Simulation summary

Within r²SCAN+rVV10, the reaction HfCl4 → HfCl3* + Cl* at a full inhibitor layer of hexanethiol (bound by HexSH → C6H13S* + ½ H2; 6.1 per nm²) on clean (110) surface of tungsten (1.48 nm² cell) (remark: the inhibitors move aside, over an unknown barrier) is found to have a r‡(Hf–Cl) for the reacting atoms of 3.42 Å, a r‡(Hf–W) for the reacting atoms of 3.51 Å and a r‡(Cl–W) for the reacting atoms of 2.45 Å.

H diffusion along the coincidence interface of Rh(111) with Al-terminated α-Al2O3(0001) (matched at 3:1 surface cells, rotated by 30°, Al2O3 strained by -2.2% and -2.2%) was studied in RPBE (remark: the same calculation in r2SCAN missed its lab check; an idealized interface; the cell's two interfaces act on each other across the thin layer), where its diffusion barrier of interstitial H along [-101] equals 0.23 eV and its diffusion barrier of interstitial H along [1-21] equals 0.23 eV.

Within r²SCAN+rVV10, the reaction [C5H6O2]H* + Hf(NMe2)4 → [C5H6O2]Hf(NMe2)3* + HNMe2 (Hf(NMe2)4 = tetrakis(dimethylamido)hafnium) at a full inhibitor layer of acetylacetone (enol) (bound by Hacac → C5H7O2* + ½ H2; 2.4 per nm²) on clean (111) surface of platinum (1.67 nm² cell) is found to have a r‡(H–N) for the reacting atoms of 1.88 Å, a r‡(Hf–O) for the reacting atoms of 3.54 Å, a r‡(O–H) for the reacting atoms of 1.01 Å and a r‡(Hf–N) for the reacting atoms of 2.11 Å.

Within rev-vdW-DF2//r²SCAN+rVV10, the reaction OH* + Hthd → thd* + H2O (Hthd = 2,2,6,6-tetramethyl-3,5-heptanedione (enol)) on amorphous Al2O3 with 7.2 OH per nm² (2.22 nm² cell) (remark: r2SCAN+rVV10 missed its lab check on barriers; one patch of a glass that a learned potential made; the slab has a lower form) is found to have an activation energy from the adsorbed state of 0.50 eV and a TS energy relative to separated reactants of -0.77 eV.

Within PBEsol ΔSCF on r²SCAN+rVV10 geometries, a Hf atom (in C9H24HfN3; bonded to 3 N, and to 3 O of the surface) of the adsorbed product of the step Hf(NEtMe)4 → Hf(NEtMe)3* + NEtMe* on bare monoclinic ZrO2(-111) (coverage 0.75 per nm²) (remark: not checked against measurements; the product may have lower forms; less sure for a transition metal in a compound) is found to have a ΔE_B(Hf 4f7/2) relative to Hf with 4 N nearest neighbors in gas-phase Hf(NEtMe)4 of 1.01 eV.

Within harmonic transition-state theory on r²SCAN+rVV10//rev-vdW-DF2, the reaction Ru(dmbd)(CO)3* + O* → Ru(CH3C(CH)C(CH2)CH3)(CO)3* + OH* on Ru(0001) precovered with 7.5 O per nm² (1.59 nm² cell, dmbd: 2,3-dimethylbutadiene) (remark: the same calculation in rev-vdW-DF2 missed its lab check on clean surfaces' barriers; an adsorbed state may be short-lived; may be too fast, as any rise to the separated fragments isn't counted) is found to have a log10 of the forward reaction rate per site in s⁻¹ at unit coverages and 200 °C of 0.1, a log10 of the forward reaction rate per site in s⁻¹ at unit coverages and 300 °C of 2.6 and a log10 of the forward reaction rate per site in s⁻¹ at unit coverages and 400 °C of 4.3.

Within r²SCAN+rVV10, a free-standing (010) slab of nonpolar orthorhombic (Pbcn) Hf0.5Zr0.5O2 with 6 cation layers (indexed on a 4.9 × 5.7 × 5.2 Å cell, Hf and Zr in alternate planes, with 2 H2O taken up on each face per 26 Å² cell) (remark: not checked against measurements; it may have no barrier to the lower form; sensitive to the arrangement of H; only metastable) is found to have an average bond length of 2-fold cation-coordinated OH at the termination with the lower vacuum level of 2.13 Å, an avg. Bader charge of 2-fold cation-coordinated OH on the slab face with lower E_vac of -0.70 e, an average bond length of H2O bonded to 1 cation on the surface with the lower vacuum level of 2.27 Å and an average H2O Bader charge on the termination with the lower vacuum level (species bound to 1 cation) of 0.01 e.

Within transition-state theory with Eckart tunneling on ωB97M-V//ωB97X-D3(BJ), the gas-phase ligand exchange Mo(CH2CHCH2)Cp(CO)2 + Si2H6 → MoHCp(CO)2 + CH2CHCH2SiH2SiH3 (remark: not checked against measurements) is found to have a log10 of the per-collision reaction probability at 100 °C in the high-pressure limit of -28.4, a log10 of the per-collision reaction probability at 200 °C in the high-pressure limit of -23.6, a log10 of the per-collision reaction probability at 300 °C in the high-pressure limit of -20.5 and a log10 of the per-collision reaction probability at 400 °C in the high-pressure limit of -18.3.

Within r²SCAN+rVV10, one Ru atom on a substrate-free 1T-PtSe2 single layer with an isolated Se vacancy in the upper atomic plane of Se (where it lands from above, in a periodic sheet of 47 atoms) is found to have a HOMO energy relative to the vacuum level on the atom's side of -5.33 eV and an E_LUMO − E_vac (atom side) of -4.28 eV.

gaseous TaCl4(OSiH3) (name: tetrachloro(siloxo)tantalum) was studied in ωB97X-D3(BJ), where its net Hirshfeld charge on the Ta atom equals 0.70 e, its Hirshfeld q_min(Cl) equals -0.18 e, its highest Hirshfeld charge on any Cl atom equals -0.13 e and its Hirshfeld charge on the siloxo ligand equals -0.08 e.

Within r2SCAN meta-GGA, interstitial Ge in diamond cubic Si [Fd-3m] (net spin 0 μB at charge +2 and 1 μB at charge +1) (remark: one charge is never the lowest (negative U); from an extrapolated curve; such values missed their lab check) is found to have a Franck–Condon relaxation energy in charge state +1 after a vertical transition from charge state +2 of 0.09 eV and a mean number of phonons emitted (Huang–Rhys factor) on relaxing in charge state +1 from the charge +2 geometry of 9.9.

Within DD-PBE0 on HSE06 geometries, H in an interstitial position next to a Si vacancy defect (H_i–Vac_Si) in alpha-quartz silicon(IV) oxide [#154] (charge -2, spin 1/2, about C1 symmetry, nucleus: Si with 4 O at 1.58 to 1.64 Å, 3.71 Å from the atom with the most spin) is found to have a net spin within the atom's Voronoi cell of 0.004 electrons.

Sc_Al at the 180° (10-10) domain wall in wurtzite AlN (the zigzag inversion boundary IDB*, charge 0, one defect per 185 Å² of wall) was studied in r²SCAN on r²SCAN+rVV10 geometries (remark: not checked against measurements), where its defect–wall interaction energy, with attraction counted as positive equals 0.080 eV and its absolute domain-to-domain energy difference of the defect equals 0.000 eV.

Within ωB97X-D3(BJ), the gas-phase reaction Si(CH3)2(N(CH3)2)2 + Si(O)(OSiH3)2 → Si(CH3)2(N(CH3)2)(OSi(OSiH3)2(N(CH3)2)) (second reactant: a molecular model of a silanone, which is an Si=O; surface modeled: silica) is found to have a length of the reacting Si–N bond in the first reactant of 1.73 Å, a Mayer bond order (MBO) of the reactive Si–N bond in the first reactant of 1.09 and a Hirshfeld stockholder charge of the first reactant's silicon atom of 0.43 e.

the transition state of the gas-phase oxidative addition Rh(Me-amd)(CO)2 + HCl → RhH(Me-amd)Cl(CO)2 (singlet path; Me-amd: N,N'-dimethylacetamidinate) was studied in ωB97X-D3(BJ), where its magnitude of the imaginary vibrational frequency equals 677 cm⁻¹ and its Hirshfeld partial charge summed over the first reactant's atoms equals 0.27 e.

Within r²SCAN+rVV10, tetragonal (P42/nmc) HfO2 with Co on 9.38% of the cation sites and compensating vacancies on 4.69% of the O sites (stress-free, one quasi-random Hf29Co3O61 cell) (remark: the tetragonal cell is distorted, and is tetragonal only on average) is found to have a mean net Bader charge of Co of 1.36 e, a mean net Bader charge of Hf of 2.73 e and a mean net Bader charge of O of -1.36 e.